First-principles data

Task: estimate the r²SCAN on HSE06 geometries result for lanthanum substituting for aluminum (LaAl) in alpha-alumina (space group R-3c, rhombohedral) (charge +2, spin 1, about C1 symmetry, nucleus: O with 4 Al at 1.86 to 1.99 Å, 2.57 Å from the atom with the most spin).
Answer: oxygen-17 quadrupole coupling constant (QCC) 1.77 MHz and N↑ − N↓ in the atom's Voronoi cell 0.046 electrons